Computed values

bare Ru(0001), band of the bend of CH bonded to two C and Ru (the 3rd highest in wavenumber of 7 such; 2 modes per cell) at the reacting site after the step RuCp2 → Ru(C5H5)* + C5H5*, 1.0 nm² cell by DFT-PBEsol (remark: such values missed their lab check in r2SCAN+rVV10; the product may have lower forms) -> intensity-weighted harmonic frequency ΣI_iω_i/ΣI_i 1205 1/cm
zinc telluride, lead substitutional on zinc (Pb_Zn) by hybrid DFT (HSE06) (remark: a charge may not be stable; a further charge may be stable) -> most positive stable charge 2 e
wurtzite Ga0.67Sc0.33N(0001) thin-film capacitor with its top and bottom Ag(111) electrodes shorted together, 8-cation-layer monodomain film, zigzag-chain ordering of the minority cation, abrupt interfaces, face-centered cubic silver strained to match by r2SCAN+rVV10 (remark: this method missed its lab check; includes any change in the interface's bonding) -> switching-induced shift of the electron injection barrier (P away from minus toward the electrode) 0.79 eV, screening length λ_eff 0.032 angstrom
4H-silicon carbide, pair made of silicon on the carbon site and a missing carbon atom (Si_C–v_C), kk configuration on C sites, total magnetic moment 0 μ_B for q = +2 and 1 μ_B for q = +1 by hybrid DFT (HSE06) -> ΔQ (+2/+1) 1.85 amu^½ Å, largest single-atom relaxation between charge states +2 and +1 0.24 angstrom
monoclinic hafnia, pair made of a nitrogen substitutional on oxygen and a scandium substitutional on hafnium (N_O–Sc_Hf), charge +1, spin 1/2, on the O site with 3 Hf at a mean 2.08 Å, about C1 symmetry, nucleus: Hf with 7 O at 2.03 to 2.25 Å, 3.09 Å from the atom with the most spin by DD-PBE0 on HSE06 geometries -> integrated spin magnetization in the atom's Voronoi volume 0.010 electrons
the aqueous cleavage of the Si-N bond of Si(NH2)3-NHSiH3 (a cluster model of silicon nitride) by water (helped by H3PO4), 3 further explicit waters, etchant at 1 mol/L, associative path by ωB97M-V/C-PCM//B3LYP-D4 (remark: this method missed its lab check) -> ΔG_TS4 relative to the sum of the isolated reactants (H transfer, T = 25 °C) -7.4 kJ/mol, Gibbs free energy of the fourth intermediate (adduct) relative to the separated reactants at 25 °C -28.9 kJ/mol, Gibbs energy change from the separated reactants to the fifth transition state (Si–N bond rupture) at 25 °C -17.3 kJ/mol
α-tin monoxide, pair made of an indium substitutional on tin and a missing oxygen atom (In_Sn–v_O), charge -1, atom: O with 3 Sn at 2.17 to 2.19 Å and 1 In at 2.38 Å, 2.4 Å from the defect by HSE06 ΔSCF on r2SCAN geometries (remark: such values missed their lab check) -> O 1s BE shift vs. pristine crystal -0.35 eV
substitutional carbon on the silicon site in the vicinity of the polar-face 4H-SiC/SiO2 interface, 4.9 Å into the amorphous SiO2 from interface 1, the Si face, (0001), of 4H-SiC against SiO2, at a site bonded to 4 O, Fermi level at the VBM of 4H-SiC, against graphite and Si by DFT (r2SCAN) (remark: one site in one model; not checked against measurements) -> formation energy of the defect with charge q = 0 7.19 eV
BF3 adsorbed on hydroxylated bixbyite In2O3(111), with 3.4 bridging OH per nm², coverage 0.56 per nm², intact by rev-vdW-DF2//r2SCAN+rVV10 (remark: not checked against measurements) -> E_slab+ads − E_slab − E_ads,free -1.77 eV
HfZrO4 [Pc], La on Hf's site next to interstitial H, polar orthorhombic phase, Hf and Zr in alternate (001) planes, charge -2, atom: Hf with 7 O at 2.10 to 2.30 Å and 1 H at 2.15 Å, 2.2 Å from the defect by DFT (r2SCAN) -> ground-state Bader charge of Hf 2.61 e, Δq_Bader(Hf) relative to the pristine bulk -0.05 e
Ga_i near the a-HfO2/a-InGaZn4O7 interface, d = 0.1 Å from interface 2 into a-HfO2, bonding: 5 O (q = +3), 5 O (q = +1) by TASK (remark: one site in one model; shallow levels aren't counted) -> stable charge state q for any E_F in the a-InGaZn4O7 gap 3 e
Mg in place of one Al atom 2.9 Å below the Al-terminated NiAl(100) surface by rev-vdW-DF2 (remark: this method missed its lab check on pure metals; the clean slab may be magnetic) -> substitutional formation energy E_form (Mg supplied by solid magnesium, Al removed to solid aluminum) 0.67 eV
α-quartz SiO2(10-10) with 7.6 vicinal silanols per nm², ordered monolayer of the silanetriol C4H12O3Si (O-H* + R-Si(OH)3 → O-Si(OH)2R* + H2O, R = butyl), grafting density 3.82 molecules/nm², 1 per simulation cell by BEEF-vdW on rev-vdW-DF2 geometries (remark: this kind of calculation missed its lab check; such changes were mostly too negative; the silanes aren't cross-linked) -> Φ_coated − Φ_uncoated (step in E_vac at zero band bending) -0.31 eV
a-Al2O3-coated a-InGaZn4O7, Al atom (bonded to 4 O at 1.82 to 2.09 Å and 1 Zn at 2.77 Å; 1.9 Å from the defect's centre; 0.1 Å into the amorphous InGaZn4O7 from the interface) at an O vacancy (charge 0; 0.1 Å into the amorphous Al2O3 from the interface) in a stack by PBEsol ΔSCF on HSE06 geometries (remark: atoms' shifts narrowly missed their lab check; one small model of the interface; includes a wider rearrangement of the stack; the frozen core made Al's shifts 12% off in test molecules) -> Al 2p binding energy shift with respect to the same atom without the defect -0.34 eV, initial-state contribution to the Al 2p core-level shift relative to the same atom without the defect 0.28 eV, core-hole screening contribution to the Al 2p shift with respect to the same atom in the absence of the defect -0.62 eV
O_i near the a-HfO2/a-In2O3 interface, charge-dependent bonding (+2: 1 Hf + 2 O, -2: 3 Hf), 0.3 Å within a-HfO2 from interface 2 by hybrid DFT (HSE06) (remark: one site in one model; shallow levels aren't counted; includes a wider rearrangement of the stack; its depth differs with its charge) -> stable charge state at the VBM of amorphous In2O3 2 e, equilibrium defect charge in the n-type limit, E_F = E_C of amorphous In2O3 -2 e
H* on Rh(211) with 9.4 pre-adsorbed CO* per nm², in-plane cell area 1.07 nm² by optB88-vdW//rev-vdW-DF2 (remark: the same calculation in rev-vdW-DF2 missed its lab check on clean surfaces) -> reaction energy of formation from gaseous H2 -0.16 eV, change in adsorption energy relative to the clean surface (positive = weaker binding) 0.36 eV